Simulation summary

HSE06 run on BaSrS2O8 in #164, Se(S) defect, 1-in-6 replacement finished: cell parameter a = 5.468 Å, lattice parameter c = 8.061 Å, average of the 4 shortest interatomic distances from the doping site = 1.633 Å, relative change in mean atomic volume = 1.714 %